Simulation summary

ordered Hf₀.₅Zr₀.₅WMo (space group Imm2), +2.25% biaxial strain in (001), no Poisson relaxation by PET-MAD-S 1.6 (machine-learned potential) -> energy relative to the unstrained cell 21.12 meV/atom, mean in-plane stress, positive in tension 7.798 GPa
ordered Ba₀.₅Sr₀.₅HfO₃ (space group Fm-3m), under biaxial strain of +0.5% in the (111) plane by GGA-PBE -> energy relative to the unstrained cell 0.615 meV/atom, mean in-plane stress, positive in tension 1.482 GPa